Computed values

According to DFT (PBEsol), the (110) surface plane of B2 LiAg (8.9 Å thick) has a DOS within ~0.2 eV of E_F of 0.313 states/eV per atom.
According to DFT (PBE), PtPdS4 (No. 10) has a DOS within ~0.2 eV of E_F of 0.221 states/eV per atom.
According to DFT (r2SCAN), the (110) surface plane of MnFeB8 (No. 10) (7.5 Å thick) has a DOS within ~0.2 eV of E_F of 0.218 states/eV per atom, an electron spin polarization in an energy window around E_F of 1.35 % and a maximum atom-resolved spin moment of 0.882 μB.
According to DFT (PBEsol), the (11-20) surface plane of NbMoN2 (No. 187) (5.9 Å thick) has a DOS within ~0.2 eV of E_F of 0.462 states/eV per atom.
At the PW91 level, the (100) surface plane of Ag2CuSn (No. 11) (14.6 Å thick) shows a DOS within ~0.2 eV of E_F of 0.296 states/eV per atom.
At the DFT (LDA) level, the (001) surface plane of TiVSi4 (No. 13) (11.5 Å thick) shows a DOS within ~0.2 eV of E_F of 0.539 states/eV per atom.
According to DFT (PBE), the (010) surface of ZrTaMo (Cmmm) (13.9 Å film) has a DOS within ~0.2 eV of E_F of 1.298 states/eV per atom.
According to RPBE, the (11-20) surface of PbSiGe2 (R3m) (6.3 Å film) has a DOS within ~0.2 eV of E_F of 0.273 states/eV per atom.
At the DFT (PBE) level, the (001) surface plane of alpha-molybdenum disilicide (No. 139) (11.7 Å thick) shows a DOS within ~0.2 eV of E_F of 0.326 states/eV per atom.
At the DFT (PBEsol) level, the (001) surface of TiRuGe (P4/nmm) (6.1 Å film) (remark: doubtful) shows a DOS within ~0.2 eV of E_F of 0.249 states/eV per atom.
According to DFT (PBE), the (010) surface plane of PdNiSi2 (No. 26) (11.9 Å thick) has a DOS within ~0.2 eV of E_F of 0.469 states/eV per atom.
According to DFT (PBEsol), the (11-20) surface of Nb3VN4 (P-6m2) (7.3 Å film) has a DOS within ~0.2 eV of E_F of 0.576 states/eV per atom.